First-principles data

[DFT-r2SCAN] trigonal BaCuSi₂BS₇ (space group P3₁), (011̄2) face (remark: may be polar): surface energy σ = 0.46 J m⁻²
[r²SCAN+rVV10 with HSE06 band edges] Ba₅Nb₄O₁₅(0001) with a CsF(100) overlayer: hole barrier from CsF into Ba₅Nb₄O₁₅ = -1.53 eV, electron barrier from Ba₅Nb₄O₁₅ into CsF = 1.71 eV
[r²SCAN+rVV10 with HSE06 band edges] Fm-3m PbTe(110) on Fd-3m Ge(110), fit 2: hole barrier from PbTe into Ge = -0.617 eV, electron barrier from Ge into PbTe = -0.903 eV; vs lab value: the interface of Ge with PbTe: valence band offset = 0.35 eV (Ge's edge is the higher, (100) face, amorphous Ge on PbTe(100), photoemission)
[DFT-r2SCAN] CsZr2N3 (space group I4/mmm): crystal density = 5.98 g/cm^3, cohesive energy (E_coh) = 5.81 eV/atom
[r²SCAN+rVV10 with HSE06 band edges] Ir(001) on CaWO4(112) (scheelite structure): Φ_Bn = 1.96 eV
[r²SCAN+rVV10] P63/mmc Sm(0001) on Fm-3m BaS(100): minimum interfacial distance = 2.81 Å, interface dipole barrier = 1.31 eV
[r²SCAN+rVV10] BaSe(100) on CdTe(110), lattice match 2: W_sep = 0.304 J m⁻², minimum interfacial distance = 2.82 Å, interface dipole barrier = -1.23 eV
[r²SCAN+rVV10] PtP₂(110) on MoO₃(100): W_sep = 0.588 J m⁻², minimum interfacial distance = 1.56 Å, interface dipole barrier = -1.33 eV
[r²SCAN+rVV10] cubic La(100) on rhombohedral Al₂O₃(112̄3): minimum interfacial distance = 2.40 Å, interface dipole barrier = 0.140 eV
[r²SCAN+rVV10 with HSE06 band edges] FePd(100) contact to PtO₂(100) (remark: this method failed a lab check: a barrier's change between two metals on one substrate): Φ_Bn = 0.979 eV, Φ_Bp = 1.13 eV
[DFT-r2SCAN] rhombohedral ordered Ba₀.₅Sr₀.₅O (space group R3̄m): formation energy per atom = -2.85 eV/atom
[r²SCAN+rVV10] Fm-3m KF(100) on I4/mmm BaO2(001): W_sep = 0.681 J m⁻², minimum interfacial distance = 2.44 Å, interface dipole barrier = -1.33 eV
[vdW-DF-cx] rhombohedral Sc₂Mg₂N (space group R3̄m): net spin moment = 0.00 Bohr magnetons per atom
[r²SCAN+rVV10] In(001) on ZnSiN₂(010) (remark: this method failed a lab check: work of separation): W_sep = 1.05 J m⁻²
[r²SCAN+rVV10 with HSE06 band edges] As₂Se₃(010) with a BaSnO₃(100) overlayer: hole barrier from BaSnO₃ into As₂Se₃ = -1.08 eV, electron barrier from As₂Se₃ into BaSnO₃ = -0.459 eV
[PBEsol against the same mixture relaxed again] trigonal Mg₂HfN₂ (space group P3̄m1), compare: mixture: ΔE vs. competing-phase mixture (PBEsol) = 83 meV atom⁻¹
[HSE06 + SOC] In₀.₁₂₅Ga₀.₈₇₅As₀.₆₂₅Sb₀.₃₇₅/AlAs₀.₁₂₅Sb₀.₈₇₅ heterojunction, pseudomorphic on InP(001): electron barrier from In₀.₁₂₅Ga₀.₈₇₅As₀.₆₂₅Sb₀.₃₇₅ into AlAs₀.₁₂₅Sb₀.₈₇₅ = 0.532 eV, hole barrier from In₀.₁₂₅Ga₀.₈₇₅As₀.₆₂₅Sb₀.₃₇₅ into AlAs₀.₁₂₅Sb₀.₈₇₅ = 0.0486 eV, calculated band gap of In₀.₁₂₅Ga₀.₈₇₅As₀.₆₂₅Sb₀.₃₇₅ = 0.596 eV, calculated band gap of AlAs₀.₁₂₅Sb₀.₈₇₅ = 1.18 eV
[r²SCAN+rVV10 with HSE06 band edges] DyH₂(111) contact to MgO₂H₂(0001) (remark: this method failed a lab check: a barrier's change between two metals on one substrate; 4f levels left out): Φ_Bn = 2.77 eV, Φ_Bp = 3.77 eV
[HSE06 + SOC] Zn0.125Cd0.875Se/Cd0.375Mg0.625Se on Zn0.25Cd0.75Se(001): electron barrier from Zn₀.₁₂₅Cd₀.₈₇₅Se into Cd₀.₃₇₅Mg₀.₆₂₅Se = 0.670 eV, hole barrier from Zn₀.₁₂₅Cd₀.₈₇₅Se into Cd₀.₃₇₅Mg₀.₆₂₅Se = 0.476 eV, calculated band gap of Zn₀.₁₂₅Cd₀.₈₇₅Se = 1.44 eV, calculated band gap of Cd₀.₃₇₅Mg₀.₆₂₅Se = 2.58 eV
[r²SCAN+rVV10 with HSE06 band edges] Fddd TiGe2(001) on R3m GeTe(11-20) (remark: this method failed a lab check: a barrier's change between two metals on one substrate): Φ_Bn = 0.644 eV
[r²SCAN+rVV10 with HSE06 band edges] 1L ZrNCl on a Nb₂CS₂ electrode (remark: this method failed a lab check: a barrier's change between two contacts, against spectra): Φ_Bn = 1.06 eV, Φ_Bp = 1.82 eV
[r²SCAN+rVV10 with HSE06 band edges] RhF₃(101̄4) with a RbBr(100) overlayer: hole barrier from RbBr into RhF₃ = -0.630 eV, electron barrier from RhF₃ into RbBr = 1.53 eV
[r²SCAN+rVV10 with HSE06 band edges] Fm-3m LiF(100) on Fm-3m CaS(100): hole barrier from LiF into CaS = -5.01 eV, electron barrier from CaS into LiF = 3.44 eV
[r²SCAN with HSE06 band edges] NbSi₂ contact on InAlAs₂(110) (remark: this method failed a lab check: a barrier's change between two contacts on one III–V crystal; this method failed a lab check: a barrier's change between two nitrides or other such compounds on Si or Ge): Φ_Bn = 0.520 eV, Φ_Bp = 0.840 eV